DFT results

## Zr6Pd7Sn10 (#21), (100)-oriented surface
DFT-r2SCAN results
γ_surf: 0.58 J/m²

## ordered OsGe0.25Si0.75 (#4), (100)-oriented surface
DFT-r2SCAN results
γ_surf: 1.94 J/m²

## Mg2Ni2Ta2O9 (#165), (10-10)-oriented surface
r2SCAN+U results
γ_surf: 1.31 J/m²

## TmAl2Ge2 (#129), (001)-oriented surface
DFT-r2SCAN results
remark: perhaps lowered by a distortion
γ_surf: 0.49 J/m²

## Na3SrNb4O12 (#167), (10-10)-oriented surface
DFT-r2SCAN results
γ_surf: 1.23 J/m²

## Ti4Tc4Si7 (#139), (310)-oriented surface
DFT-r2SCAN results
γ_surf: 1.89 J/m²

## Ag15MgCd8AlGe7Se32 (P1), (01-1) surface
DFT-r2SCAN results
γ_surf: 0.32 J/m²

## sodium arsenide (#194), (10-11)-oriented surface
r2SCAN+rVV10 results
γ_surf: 0.48 J/m²

## coloradoite (mercury telluride), (110)-oriented surface
r2SCAN+rVV10 results
γ_surf: 0.26 J/m²

## (NH4)6Rb3TlMg9RuF30 (#1), (-111)-oriented surface
DFT-r2SCAN results
remark: may be polar
γ_surf: 0.68 J/m²

## Zr7Mo5C12 (#189), (11-21)-oriented surface
DFT-r2SCAN results
γ_surf: 2.65 J/m²

## CdBeS2 (#33), (120)-oriented surface
DFT-r2SCAN results
γ_surf: 0.50 J/m²

## IrGe4As3 (#1), (11-2)-oriented surface
r2SCAN+rVV10 results
remark: may be polar
γ_surf: 1.19 J/m²

## CuAl (#10), (001)-oriented surface
DFT-r2SCAN results
γ_surf: 0.85 J/m²

## CsTa13GaTe4 (#47), (001)-oriented surface
DFT-r2SCAN results
γ_surf: 0.21 J/m²

## BaHf2S4 (P21/m), (001) surface
DFT-r2SCAN results
γ_surf: 0.58 J/m²